First-principles data

With hybrid DFT (HSE06), we obtain for cesium strontium fluoride (CsSrF3) [R-3c, No. 167] a calculated direct band gap of 8.50 eV.
Calculations on SrMnCl4 [I41/a, No. 88] with r²SCAN+U+rVV10 yield a calculated direct band gap of 5.09 eV.
Calculations on Mg3MnO4 [R-3m, No. 166] with r²SCAN+U yield a calculated direct band gap of 3.40 eV.
With hybrid DFT (HSE06), we obtain for Cs2KCd3As3 [P63/mcm, No. 193] a calculated direct band gap of 0.53 eV.
With PBE0, we obtain for CaBeF4 [I41/amd] a calculated direct band gap of 11.05 eV, a volumetric mass density of 2.85 g/cc and an energy above the convex hull of competing phases of -30 meV atom⁻¹.
With r²SCAN+U, we obtain for Rb2InCrCl6 [Fm-3m, No. 225] a calculated direct band gap of 1.03 eV.
With hybrid DFT (HSE06), we obtain for Cs2InGaTe4 [I-42m] a calculated direct band gap of 2.30 eV.
With r²SCAN+U, we obtain for Fr2KMnO4 [P21/m, No. 11] a calculated direct band gap of 2.40 eV.
Calculations on HoOCl [R-3m] with hybrid DFT (HSE06) (remark: 4f levels left out) yield a calculated direct band gap of 6.39 eV.
With hybrid DFT (HSE06), we obtain for AgZnVS4 [I-4, No. 82] a calculated direct band gap of 1.81 eV.
With DFT-PBE, we obtain for NaLa2FeO6 [P21/c, No. 14] a calculated direct band gap of 1.14 eV.
Calculations on TlCuHgTe2 [Pnma, No. 62] with hybrid DFT (HSE06) yield a calculated direct band gap of 0.66 eV.
With hybrid DFT (HSE06), we obtain for ReCN [P63mc] a calculated direct band gap of 1.24 eV.
With r²SCAN+rVV10, we obtain for Tl2CuBeCl6 [P21/m, No. 11] a calculated direct band gap of 1.14 eV.
With r²SCANh, we obtain for Li7N2Cl [Cmmm, No. 65] a calculated direct band gap of 3.19 eV, a volumetric mass density of 1.61 g/cc and an energy above the convex hull of competing phases of 87 meV atom⁻¹.
Calculations on LiSr2NI2 [P-3m1, No. 164] with hybrid DFT (HSE06) yield a calculated direct band gap of 3.08 eV.